Computed values

orthorhombic BaCuScSe3 [#63]; r²SCAN; second-order elastic constant C44 19.9 GPa; second-order elastic constant C55 32.1 GPa; second-order elastic constant C66 41.9 GPa